Calculated properties

the TaMo$_{2}$C(11$\bar{2}$0) surface (space group P6$_{3}$/mmc) (6.0 Å film) was studied in r2SCAN (remark: doubtful: the cells may differ in a second way, such as a distortion that only some of them made, so their differences needn't come from the stated change), where its minimum distance between any two atoms equals 1.971 angstrom.
VMo$_{4}$ (space group C2/m) was studied in r2SCAN, where its minimum distance between any two atoms equals 2.657 angstrom.
Within HSE06, Be$_{2}$HgZn$_{3}$S$_{6}$ (space group C2) is found to have a minimum distance between any two atoms of 2.109 angstrom.
Ce4N2Se3 (space group C2/c) was studied in PBEsol, where its minimum distance between any two atoms equals 2.281 angstrom.
Ba$_{2}$MgO$_{3}$ (space group C2/c) was studied in HSE06, where its minimum distance between any two atoms equals 1.942 angstrom.
Within HSE06, Li$_{3}$Ba$_{2}$NbN$_{4}$ (space group C2/c) is found to have a minimum distance between any two atoms of 1.942 angstrom.
Within r2SCAN, B3PAsSb (space group Cm) is found to have a minimum distance between any two atoms of 1.954 angstrom.
Within r2SCAN, Ca$_{2}$Ru$_{3}$O$_{8}$ (space group C2/m) is found to have a minimum distance between any two atoms of 1.940 angstrom.
Within r2SCAN, Hf2Ti2N3 (space group C2/m) is found to have a minimum distance between any two atoms of 2.068 angstrom.
Within r2SCAN, Zr3Ru2Si4 (space group C2/m) is found to have a minimum distance between any two atoms of 2.333 angstrom.
Within HSE06, double perovskite La₂ZnIrO₆ is found to have a minimum distance between any two atoms of 1.986 angstrom.
RbAgS$_{3}$ (space group C2/c) was studied in HSE06, where its minimum distance between any two atoms equals 2.082 angstrom.